Q: What does PBE linear response, mean field give for TiFeCo2 intermetallic (No. 225) (transition: Curie)?
A: The mean-field Curie temperature by linear response is 1554 K.